First-principles data

[r2SCAN meta-GGA] YNi2B (#180): permittivity at 633 nm (ε1) = 0.68, permittivity at 633 nm (ε2) = 22
[r2SCAN meta-GGA] CaLaRh2Al (#44): permittivity at 633 nm (ε1) = 0.53, permittivity at 633 nm (ε2) = 13
[r2SCAN meta-GGA] Sr3PtAu (#65): permittivity at 633 nm (ε1) = -5.1, permittivity at 633 nm (ε2) = 10
[r2SCAN meta-GGA] MgZn2In (#38): permittivity at 633 nm (ε1) = -32, permittivity at 633 nm (ε2) = 32
[r²SCAN+U] VO2Te (#12): permittivity at 633 nm (ε1) = -7.2, permittivity at 633 nm (ε2) = 6.7
[r2SCAN meta-GGA] Hf2Mo (#139): permittivity at 633 nm (ε1) = 2.2, permittivity at 633 nm (ε2) = 16
[r2SCAN meta-GGA] Pt4Ag3 (Cm): permittivity at 633 nm (ε1) = -13, permittivity at 633 nm (ε2) = 24
[r2SCAN meta-GGA] Cu2Au2Zn (#12): permittivity at 633 nm (ε1) = -13, permittivity at 633 nm (ε2) = 4.3
[r2SCAN meta-GGA] TaVB2 (#38): permittivity at 633 nm (ε1) = -0.80, permittivity at 633 nm (ε2) = 20
[r2SCAN meta-GGA] Ta3Rh4In (#51): permittivity at 633 nm (ε1) = 0.32, permittivity at 633 nm (ε2) = 24
[r2SCAN meta-GGA] CaAu3In3 (Pmmn): permittivity at 633 nm (ε1) = -13, permittivity at 633 nm (ε2) = 14
[r2SCAN meta-GGA] SrSc4Cu5 (#123): permittivity at 633 nm (ε1) = -2.7, permittivity at 633 nm (ε2) = 8.2